{"formula": "Pt2 Se3 Tl1", "sg": "R-3m, no. 166", "xc": "r2SCAN+rVV10", "enthalpy of formation [eV per atom]": -0.48}
{"formula": "Cl10 N2 S2 Si5", "sg": "P1, no. 1", "xc": "r2SCAN+D4", "enthalpy of formation [eV per atom]": -1.29}
{"formula": "MnP2O5F2", "sg": "C2", "xc": "r2SCAN+U", "enthalpy of formation [eV per atom]": -2.51}
{"formula": "H2 Mg1 O2", "sg": "Cmc21, no. 36", "xc": "rev-vdW-DF2", "enthalpy of formation [eV per atom]": -1.78, "experiment": "H2 Mg1 O2 (P-3m1): formation enthalpy -221.9 kcal/mol (298 K, precipitated)"}
{"formula": "RbNa2P", "sg": "Pmmn", "xc": "r2SCAN+rVV10", "enthalpy of formation [eV per atom]": -0.41}
{"formula": "B4 Li1 Ti1", "sg": "P6/mmm, no. 191", "xc": "r²SCAN", "enthalpy of formation [eV per atom]": -0.57}
{"formula": "La1 Li1 O4 Ti1", "sg": "P4/nmm, no. 129", "xc": "r²SCAN", "enthalpy of formation [eV per atom]": -3.31}
{"formula": "Y6RhTe2", "sg": "P-62m", "xc": "PBE", "enthalpy of formation [eV per atom]": -0.84}
{"formula": "Cu8 Rb3 Se6", "sg": "C2/m, no. 12", "xc": "r²SCAN", "enthalpy of formation [eV per atom]": -0.56}
{"formula": "LaPO4", "sg": "I-42m", "xc": "r²SCAN", "enthalpy of formation [eV per atom]": -3.24, "experiment": "LaPO4 (monoclinic, P21/c): formation enthalpy -1912.5 kJ/mol (298 K)"}
{"formula": "Cs1 F2 H1 O2 Tc1", "sg": "Pbcm, no. 57", "xc": "r²SCAN", "enthalpy of formation [eV per atom]": -2.11}
{"formula": "C4 N4 S4", "sg": "P-1, no. 2", "xc": "r2SCAN+D4", "enthalpy of formation [eV per atom]": 0.51}
{"formula": "B1 Br3 Cs1 H1", "sg": "P21/c, no. 14", "xc": "HSE06+D3", "enthalpy of formation [eV per atom]": -0.99}
{"formula": "Ca1 H2 Pd1", "sg": "P4/mmm, no. 123", "xc": "r2SCANh", "enthalpy of formation [eV per atom]": -0.62}
{"formula": "Pt3BrCl5", "sg": "P21", "xc": "r2SCAN+rVV10", "enthalpy of formation [eV per atom]": -0.50}
{"formula": "Ba1 Os2 P2", "sg": "I4/mmm, no. 139", "xc": "r²SCAN", "enthalpy of formation [eV per atom]": -0.81}
{"formula": "Al1 Cs1 F4", "sg": "I41/amd, no. 141", "xc": "PBE", "enthalpy of formation [eV per atom]": -3.31}
{"formula": "Cl6 Fe1 Ni1 Rb2", "sg": "P4/mmm, no. 123", "xc": "r2SCAN+U+rVV10", "enthalpy of formation [eV per atom]": -1.60}
{"formula": "F6 Lu1 Sc1", "sg": "Fm-3m, no. 225", "xc": "PBE0", "enthalpy of formation [eV per atom]": -4.22}
{"formula": "Pd1 Ra3 Se5", "sg": "P21/m, no. 11", "xc": "r2SCAN+rVV10", "enthalpy of formation [eV per atom]": -1.54}
{"formula": "Na2 Te2 Zn1", "sg": "Ibam, no. 72", "xc": "PBE", "enthalpy of formation [eV per atom]": -0.74}
{"formula": "Li3 Si1", "sg": "P42/mnm, no. 136", "xc": "PBE", "enthalpy of formation [eV per atom]": -0.18}
{"formula": "Cs1 Ni1 Pb4", "sg": "I4/mcm, no. 140", "xc": "r²SCAN", "enthalpy of formation [eV per atom]": -0.09}
{"formula": "Cs2Ra2SbBr3", "sg": "R-3m", "xc": "r2SCAN+rVV10", "enthalpy of formation [eV per atom]": -1.85}
{"formula": "Cu3 O6 Sc1", "sg": "R-3m, no. 166", "xc": "r²SCAN", "enthalpy of formation [eV per atom]": -1.20}
{"formula": "Al2 Rh2 Ti1", "sg": "P4/mmm, no. 123", "xc": "r²SCAN", "enthalpy of formation [eV per atom]": -0.95}
{"formula": "Lu2 Mn3 Ru1", "sg": "P63/mmc, no. 194", "xc": "r²SCAN", "enthalpy of formation [eV per atom]": -0.26}
{"formula": "Cr2 Hg1 Se4", "sg": "Imma, no. 74", "xc": "r²SCAN", "enthalpy of formation [eV per atom]": -0.64}
{"formula": "Be1 C1 O3", "sg": "P4122, no. 91", "xc": "PBE", "enthalpy of formation [eV per atom]": -1.93, "experiment": "Be1 C1 O3 (phase not stated): formation enthalpy -245 kcal/mol, or -2.12 eV/atom (298.15 K)"}
{"formula": "Ru1 Sc1 Si1", "sg": "Pnma, no. 62", "xc": "r²SCAN", "enthalpy of formation [eV per atom]": -0.94}
{"formula": "Fe2 Hg1 Se4", "sg": "Pc, no. 7", "xc": "r2SCAN+rVV10", "enthalpy of formation [eV per atom]": -0.29}
{"formula": "Au7 Rb4 Sn2", "sg": "R-3m, no. 166", "xc": "PBE", "enthalpy of formation [eV per atom]": -0.36}